First-principles data

Formula  Space group  Functional  Relative increase in electrical resistivity with temperature at 300 K [% per K]  ρ(77 K) [μΩ cm]  Electrical resistivity ρ at 300 K of a 8 nm wire oriented along the most favourable of the three axes [μΩ cm]  Electronic mean free path λ at T = 300 K weighted by contribution to the current [nm]  Drude relaxation time at 300 K [fs]  Electronic thermal conductivity from the Wiedemann–Franz law at 300 K [W/m-K]
tetragonal CaScPt2  #123  PBEsol with spin–orbit coupling  0.35  1.9  14  12  15  79
YNi2Al3  P6/mmm  r²SCAN  0.38  1.8  19  13  21  50
cubic LiRhIn2  #225  r²SCAN  0.35  1.7  20  11  11  84
hexagonal TmIrSn  #189  r²SCAN  0.34  9.8  34  5.5  7.9  16
Nb4GaSnC2  P-6m2  PBEsol with spin–orbit coupling  0.40  2.8  25  6.0  9.7  32
Sn3Ge  P-4m2  PBEsol with spin–orbit coupling  0.36  4.2  140  72  95  32
A15 V3Ir  #223  r²SCAN  0.40  1.5  32  8.4  18  44
NdRhSi2  Cmcm  r²SCAN  0.37  5.1  29  4.5  6.4  23
CaIn  Pm-3m  r²SCAN  0.34  4.8  27  6.5  5.7  35
tetragonal Nb5Ge3  -  r²SCAN  0.37  4.5  51  5.5  10  21
tetragonal BaCuAl6  #123  r²SCAN  0.38  2.3  34  12  13  42
cubic Hf3In  #221  r²SCAN  0.35  6.6  52  4.6  11  21